Calculations on the (010) facet of Ti-Mo-Al compound TiMoAl₂ (Imm2, orthorhombic) (film 10.5 angstroms in thickness) with HSE03 (remark: doubtful: it includes the strain energy of another functional's geometry) yield a surface energy σ of 1.98 J/m2.